{"formula": "PuTlRbCl6", "sg": "P-31c, trigonal", "xc": "r²SCAN+rVV10", "absolute local spin moment on Pu including SOC [μB]": 3.68, "total spin moment (SOC included) [μB per formula unit]": 3.86}
{"formula": "Au2Pd2Mn", "sg": "C2/m, monoclinic", "xc": "r2SCAN", "absolute local spin moment on Mn including SOC [μB]": 4.25}